Computed values

compound, system, theory, remark, result
"hydroxylated monoclinic HfO2(-111), with 2.3 terminal OH and 2.3 bridging OH per nm², after 3.1 exchanges per nm² of OH for Cl", "one impact of a neutral 25 eV Ar atom, incident along the normal, on a line that passes 0.33 Å from Hf 1.4 Å below the top and 1.66 Å from O 0.9 Å below the top, slab at 0 K, depths below the host's highest atom, negative above it", r²SCAN molecular dynamics, "one trajectory, not a mean", distance from the projectile to its nearest atom (at 38 fs) 2.05 Å; distance from the projectile to its nearest atom (at 47 fs) 2.83 Å; distance from the projectile to its nearest atom (at 56 fs) 2.97 Å; distance from the projectile to its nearest atom (at 65 fs) 3.05 Å; distance from the projectile to its nearest atom (at 83 fs) 3.53 Å; distance from the projectile to its nearest atom (at 92 fs) 3.96 Å
clean (0001)-oriented ruthenium surface, "one impact of a neutral 75 eV Ar atom, incident along the normal, aimed at a point 0.1 Å from the highest Ru atom, on a line that passes 0.10 Å from Ru at the top and 1.48 Å from Ru 2.0 Å below the top, slab at 0 K, depths below the host's highest atom, negative above it", r²SCAN molecular dynamics, "one trajectory, not a mean", distance from the projectile to its nearest atom (at 22.7 fs) 1.79 Å; distance from the projectile to its nearest atom (at 29.4 fs) 2.97 Å; distance from the projectile to its nearest atom (at 36.4 fs) 3.29 Å; distance from the projectile to its nearest atom (at 43.3 fs) 3.70 Å; distance from the projectile to its nearest atom (at 50.2 fs) 4.16 Å
clean amorphous Al2O3 surface, "one impact of a neutral 25 eV Ar atom, incident along the normal, aimed at a point 0.1 Å from the highest Al atom, on a line that passes 0.10 Å from Al 0.5 Å below the top and 1.69 Å from O at the top, slab at 0 K, depths below the host's highest atom, negative above it", r²SCAN molecular dynamics, "one trajectory, not a mean; a learned potential made the glass", distance from the projectile to its nearest atom (at 1.2 fs) 3.77 Å; distance from the projectile to its nearest atom (at 7.1 fs) 3.20 Å; distance from the projectile to its nearest atom (at 13 fs) 2.56 Å; distance from the projectile to its nearest atom (at 19 fs) 1.92 Å; distance from the projectile to its nearest atom (at 25.9 fs) 1.48 Å; distance from the projectile to its nearest atom (at 27.4 fs) 1.52 Å
Si(100)-(2×1):Br with one Br per dimer Si atom, "one impact of a neutral 25 eV Cl atom, incident along the normal, on a line that passes 0.93 Å from Br 2.1 Å above the top and 0.70 Å from Si at the top, slab at 0 K, depths below the host's highest atom, negative above it", r²SCAN molecular dynamics, "one trajectory, not a mean", distance from the projectile to its nearest atom (at 0.8 fs) 3.87 Å; distance from the projectile to its nearest atom (at 6.1 fs) 3.27 Å; distance from the projectile to its nearest atom (at 11.5 fs) 2.67 Å; distance from the projectile to its nearest atom (at 16.9 fs) 2.09 Å; distance from the projectile to its nearest atom (at 22.7 fs) 1.61 Å; distance from the projectile to its nearest atom (at 25.8 fs) 1.54 Å
low-quartz SiO2(0001) with 2.8 HF per nm² in addition to 9.7 geminal silanols per nm², "one impact of a neutral 50 eV Ar atom, incident along the normal, on a line that passes 1.49 Å from H 2.4 Å above the top and 1.65 Å from O 1.6 Å above the top, slab at 0 K, depths below the host's highest atom, negative above it", r²SCAN molecular dynamics, "one trajectory, not a mean", distance from the projectile to its nearest atom (at 0.8 fs) 2.97 Å; distance from the projectile to its nearest atom (at 5 fs) 2.43 Å; distance from the projectile to its nearest atom (at 9.2 fs) 1.96 Å; distance from the projectile to its nearest atom (at 13.4 fs) 1.69 Å; distance from the projectile to its nearest atom (at 17.6 fs) 1.69 Å; distance from the projectile to its nearest atom (at 22 fs) 1.64 Å
clean (110)-oriented tungsten surface, "one impact of a neutral 25 eV H atom, incident along the normal, on a line that passes 0.87 Å from W at the top and 0.84 Å from W 2.1 Å below the top, slab at 0 K, depths below the host's highest atom, negative above it", r²SCAN molecular dynamics, "one trajectory, not a mean; leaves out the loss to the electrons, which may be larger", distance from the projectile to its nearest atom (at 5.6 fs) 1.61 Å; distance from the projectile to its nearest atom (at 6.5 fs) 1.58 Å; distance from the projectile to its nearest atom (at 18.3 fs) 1.34 Å; distance from the projectile to its nearest atom (at 31.6 fs) 1.25 Å; distance from the projectile to its nearest atom (at 37.7 fs) 0.86 Å; distance from the projectile to its nearest atom (at 43.8 fs) 1.32 Å